Simulation summary

Calculations on one Ar atom in porous organosilicate glass (SiCOH) with a CH3:Si ratio of 2:3 (Si27C18O45H54 model) (at the transition state in the bottleneck of one simulation cell, centered 2.94 Å from the nearest atom of the unperturbed glass, shortest contact Ar···H 2.98 Å) with r2SCAN+rVV10 (remark: the glass is a bond-switching model) yield an Ar Bader charge of 0.00 e, a maximum host-atom displacement of 0.10 angstrom and a deformation energy of the glass of 0.00 eV.

With r2SCAN+rVV10, we obtain for one Ar atom in compacted amorphous SiO2 (at rest in the deepest energy well of a single cell, centered 2.76 Å from the closest atom of the undisturbed matrix, with a closest contact of 2.88 Å between Ar and O) (remark: the glass is a bond-switching model) an Ar Bader charge of 0.00 e, a maximum host-atom displacement of 0.19 angstrom and a deformation energy of the glass of 0.07 eV.

With r2SCAN+rVV10, we obtain for one Ar atom in amorphous-phase GeS2 (at rest in the deepest energy well of a single cell, centered 3.58 Å from the closest atom of the undisturbed matrix, with a closest contact of 3.61 Å between Ar and S) (remark: a learned potential made the glass) an Ar Bader charge of -0.01 e, a maximum host-atom displacement of 0.06 angstrom and a deformation energy of the glass of 0.00 eV.

With r2SCAN+rVV10, we obtain for one Ar atom in Si42C10O64 model of amorphous silicon oxycarbide containing 9 at.% carbon and no hydrogen (at rest in the deepest energy well of a single cell, centered 3.45 Å from the closest atom of the undisturbed matrix, with a closest contact of 3.45 Å between Ar and O) (remark: the glass is a bond-switching model) an Ar Bader charge of 0.00 e, a maximum host-atom displacement of 0.01 angstrom and a deformation energy of the glass of 0.00 eV.

Calculations on one Ar atom in amorphous SiN:H containing 20 at.% hydrogen (modeled as Si44N62H26) (at rest in the deepest energy well of a single cell, centered 2.73 Å from the closest atom of the undisturbed matrix, with a closest contact of 2.73 Å between Ar and H) with r2SCAN+rVV10 (remark: the glass is a bond-switching model) yield an Ar Bader charge of -0.01 e, a maximum host-atom displacement of 0.01 angstrom and a deformation energy of the glass of 0.00 eV.

Calculations on one Ar atom in amorphous-phase ZrO2 (at rest in the deepest energy well of a single cell, centered 2.24 Å from the closest atom of the undisturbed matrix, with a closest contact of 2.59 Å between Ar and O) with r2SCAN+rVV10 (remark: a learned potential made the glass) yield an Ar Bader charge of -0.03 e, a maximum host-atom displacement of 0.37 angstrom and a deformation energy of the glass of 0.38 eV.

With r2SCAN+rVV10, we obtain for one Ar atom in a-SiBCN (8 at.% H, Si28B24N54C8H10 supercell) (at rest in the deepest energy well of a single cell, centered 3.02 Å from the closest atom of the undisturbed matrix, with a closest contact of 3.02 Å between Ar and H) (remark: the glass is a bond-switching model) an Ar Bader charge of -0.01 e, a maximum host-atom displacement of 0.01 angstrom and a deformation energy of the glass of 0.00 eV.

With r2SCAN+rVV10, we obtain for one Ar atom in BPSG with an atomic ratio B:P:Si = 3:2:14 (modeled as Si28B6P4O75) (TS structure at the bottleneck window of one cell, a ring made up of 7 Si, 1 B, 3 P and 11 O, centered 2.36 Å from the nearest atom of the guest-free glass, shortest contact r(Ar···O) = 2.69 Å) (remark: the glass is a bond-switching model) an Ar Bader charge of 0.00 e, a maximum host-atom displacement of 0.54 angstrom and a deformation energy of the glass of 0.40 eV.